Calculated properties

Task: estimate the r2SCAN result for cubic AlGa3Sb4 (P-43m).
Answer: lattice constant a 6.148 Å, density 5.168 g cm⁻³, average nearest-neighbour interatomic distance 2.661 Å, shortest Al nearest-neighbour distance 2.669 Å and longest Al bond length in the first coordination shell 2.669 Å

Q: What does PBEsol give for tetragonal In2Cu4TiSc (P4/mmm)?
A: The bulk elastic modulus is 123 GPa.

Q: What does vdW-DF-cx give for monoclinic Li4HCl2Br (P2/m)?
A: The average volume per atom is 16.4 Å^3/atom.

Task: estimate the MS-PBEl result for tetragonal Ga2Rh3Nb (P4/mmm).
Answer: density of states N(E) averaged over approximately EF ± 0.2 eV 0.313 states/eV per atom

Task: estimate the LMBJ result for orthorhombic CaCs2Se2 (Ibam).
Answer: electron effective mass m* 0.44 m0

Q: What does optB88-vdW give for Rb2HfCl4Br2 (I4/m)?
A: The theoretical lowest direct bandgap is 3.582 eV.

Task: estimate the HISS result for orthorhombic Be2PN3 (Cmc2_1) (+1.5% strain applied along the [001] axis).
Answer: theoretical energy gap 7.06 eV

Q: What does PBEsol give for rhombohedral AlNi2Fe2 (R-3m)?
A: The polycrystalline transverse sound velocity is 2.808 km/s and the θD^el is 419.9 K.

Task: estimate the vdW-DF2 result for trigonal PdRb2F6 (P-3m1).
Answer: bulk elastic modulus 30 GPa

Q: What does HSE06 give for CsF3 (R-3m)?
A: The average volume per atom is 20.2 Å^3/atom.

Task: estimate the HISS result for tetragonal SrSiP2 (I-42d).
Answer: bulk elastic modulus 63 GPa

Q: What does MACE-MPA-0 (machine-learned potential) give for orthorhombic Sn2AlGaFe4 (Pmmm) (remark: doubtful: it relaxed to a cell whose proportions differ from the given one's by over 8%)?
A: The average volume per atom is 14.2 Å^3/atom.